{"formula": "coloradoite (mercuric telluride)", "case": "uniaxial [111] strain of +2%", "xc": "GGA-PBEsol", "lowest zone-centre optic mode frequency (negative when imaginary) [1/cm]": 105.3}
{"formula": "tetragonal perovskite potassium niobium oxide", "case": "uniaxial [001] strain of -1%", "xc": "SevenNet-l3i5 (machine-learned potential)", "lowest zone-centre optic mode frequency (negative when imaginary) [1/cm]": -140.2}
{"formula": "K₃Rb₃OS₂", "sg": "Fmm2", "xc": "r2SCAN+D3(BJ)-ATM", "lowest zone-centre optic mode frequency (negative when imaginary) [1/cm]": -41.35, "average ε∞": 3.553, "mean long-wavelength refractive index": 1.885}
{"formula": "LiHg2BSe4", "sg": "I-4", "case": "-1.5% biaxial strain in the (001) plane", "xc": "PET-MAD-S 1.6 (machine-learned potential)", "lowest zone-centre optic mode frequency (negative when imaginary) [1/cm]": 31.46}